Calculated properties

Li2SrMgF6 (P1) by HSE06 hybrid DFT => cell volume per atom 13 Å3/atom